Calculated properties

* LiSrCuCl3F3 (P1): GGA-PBEsol (remark: not the ground state; doubtful: the cell and its end members may not have kept one structure) alloy formation enthalpy from the P312 parent compounds LiSrCuF6 and LiSrCuCl6 -1.072 meV atom⁻¹
* LiSrCuClF5 (P1): TM (remark: doubtful: it includes the strain energy of another functional's geometry) alloy formation enthalpy from the P312 parent compounds LiSrCuF6 and LiSrCuCl6 -5.310 meV atom⁻¹
* LiSrCuCl5F (P1): TM (remark: doubtful: it includes the strain energy of another functional's geometry) alloy formation enthalpy from the P312 parent compounds LiSrCuF6 and LiSrCuCl6 -17.29 meV atom⁻¹